Simulation summary

At the r2SCAN-D4//PBE0-D3(BJ) level, the gas-phase reaction SeH(NHMe) → Se + MeNH2 (remark: not checked against measurements; the products need a change of spin) shows an activation enthalpy at 298 K (one step) of 135.7 kJ/mol.
According to ωB97M-V/SMD//B3LYP-D4, the third transition state in the aqueous cleavage of the Si-Ge bond of Si(GeH3)(OH)2-GeH3 (a cluster model of SiGe) by HF with H3O⁺ (3 further explicit waters, etchant at 1 mol/L, its parts already together, associative path; at this point: 2 H transfers) has an intrinsic atomic orbital charge on the central Si of 1.60 e and an intrinsic atomic orbital charge on the leaving Ge of -0.18 e.
At the r²SCAN level, Au incorporated on the Sc sublattice in cubic scandium trialuminide (Al3Sc) in Pm-3m (remark: not checked against measurements) shows a solution energy (against bulk Au and bulk Sc) of 2.65 eV.
At the HSE06 on r2SCAN geometries level, a Ga atom (neighbours O at 1.88, 1.91, 1.92 and 2.04 Å; H at 1.74 Å; nearest metal Zn at 2.90 Å; 1.74 Å from the defect) at an O vacancy holding one H (charge +1; as H on metal; the missing O was bonded to 1 In, 1 Ga and 2 Zn; nearest metals Ga at 1.9 Å, Zn at 2.0 Å, In at 2.5 Å, Zn at 2.6 Å and Zn at 3.3 Å) in amorphous In-Ga-Zn-O (In:Ga:Zn = 1:1:4) (remark: such values missed their lab check; a learned potential made the glass; the sign means little, as η is near 1) shows a quadrupole coupling C_Q of ⁷¹Ga of 26.0 MHz and a field-gradient asymmetry η of 0.95.
According to scalar-relativistic r2SCAN, a neutral P atom interacting with a neutral Ti atom in vacuum (lowest electronic state identified) has an energy of the next electron configuration found above the lowest (0.15 Å apart) of 0.45 eV, an energy of the next electron configuration found above the lowest (0.2 Å apart) of 0.08 eV, an energy of the next electron configuration found above the lowest (0.3 Å apart) of 1 eV, an energy of the next electron configuration found above the lowest (0.35 Å apart) of 0.44 eV, an energy of the next electron configuration found above the lowest (0.4 Å apart) of 0.13 eV and an energy of the next electron configuration found above the lowest (0.45 Å apart) of 0.47 eV.
At the transition-state theory on r2SCAN+rVV10 level, the reaction C3H9OSi* + H* → C3H10OSi at a full inhibitor layer of (dimethylamino)trimethylsilane (bound by SiMe3(NMe2) + H* → SiC3H9* + C2H7N; 2.7 per nm²) on amorphous WO3 surface bearing 4.1 OH groups per square nanometer, a model of the native oxide on W metal (1.46 nm² of surface per supercell) (remark: this method missed its lab check on layers' densities and losses; no saddle was found; one patch of a glass that a learned potential made; the loss may only thin the layer) shows a log10 of the net rate per site in s⁻¹, ignoring competing reactions (150 °C) of -13.0, a log10 of the net rate per site in s⁻¹, ignoring competing reactions (250 °C) of -6.8, a log10 of the net rate per site in s⁻¹, ignoring competing reactions (350 °C) of -2.6 and a log10 of the net rate per site in s⁻¹, ignoring competing reactions (450 °C) of 0.4.
At the r2SCAN+rVV10 level, Nd-doped polar orthorhombic HfO2 (Pca2₁) with Nd on 6.25% of cation sites and charge-compensating vacancies on 1.56% of O sites ((001) film, biaxial strain ε = -2%, one quasi-random cation arrangement in a Hf30Nd2O63 cell) shows a mean Born effective charge of Nd of 4.19 e, a mean Born effective charge of Hf of 5.18 e and a mean Born effective charge of O of -2.60 e.
At the ωB97M-V//ωB97X-D3(BJ) level, the gas-phase reaction Hf(CH3)2Cp2 + SiCl(OSiH3)3 → Hf(CH3)Cp2Cl + Si(CH3)(OSiH3)3 (second reactant: a molecular model of a chloride; surface modeled: silica) (remark: not checked against measurements; part of the path wasn't followed, so the barrier may be higher) shows an activation enthalpy at 298 K (from separated reactants, singlet path) of 106.9 kJ/mol.